According to ωB97M-V//ωB97X-D3(BJ), gaseous MoCl4 has a 2S + 1 of the lowest-energy spin state of 3. According to ωB97M-V//ωB97X-D3(BJ), gaseous N(OH)⁺ (cation of: hydroxonitrogen) has a ground-state 2S + 1 value of 2. At the ωB97M-V//ωB97X-D3(BJ) level, gaseous NiCl2(NHMe2) (name: dichloro(dimethylamine)nickel) shows a ground-state 2S + 1 value of 3. At the ωB97M-V//ωB97X-D3(BJ) level, gaseous Os(OH)2⁺ (cation of: dihydroxoosmium) (remark: a ground state's spin is unsure) shows a ground-state 2S + 1 value of 2. According to ωB97M-V//ωB97X-D3(BJ), gaseous TiCl(NMe2)2⁻ (anion of: chlorobis(dimethylamido)titanium) (remark: a ground state's spin is unsure) has a ground-state 2S + 1 value of 3. At the ωB97M-V//ωB97X-D3(BJ) level, gaseous Mo(allyl)3⁻ (anion of: tris(allyl)molybdenum) shows a ground-state 2S + 1 value of 1. According to ωB97M-V//ωB97X-D3(BJ), gaseous IrO(acac)(CO) (acac: acetylacetonate) has a 2S + 1 of the lowest-energy spin state of 3. At the ωB97M-V//ωB97X-D3(BJ) level, gaseous FeBr2(CO) (name: dibromo(carbonyl)iron) shows a ground-state 2S + 1 value of 5.